Within r2SCAN+rVV10, Y-substituted GaN in the zinc blende structure, with an Y cation site fraction of 50% (stress-free, one quasi-random Ga24Y24N48 cell) is found to have a V per cation of 28.77 Å^3.